Computed values

r2SCAN run on Ti₃AlC (Pm3̄m) finished: atomic volume = 14.5 A^3/atom
HSE06 run on TiZn₅Sb (P4/mmm) finished: atomic volume = 17.7 A^3/atom
HSE06 run on Cs₂Cd₂SSe₂ (C2/m), +2% biaxial strain in the (100) plane finished: atomic volume = 35.2 A^3/atom
r2SCAN run on Al5P3As2 (R3m), +1.2% biaxial strain in the (0001) plane finished: atomic volume = 21.8 A^3/atom
vdW-DF3-opt2 run on BeZn3SeTeS2 (Pmm2) finished: atomic volume = 20.9 A^3/atom
r2SCAN run on CdAlGaSe₃Te (P1), +1.5% biaxial strain in the (100) plane finished: atomic volume = 28.4 A^3/atom
r2SCAN run on Ag₂Ge (P1̄) finished: atomic volume = 17.6 A^3/atom
LDA run on ZnHgTi₂O₆ (R3) finished: atomic volume = 10.8 A^3/atom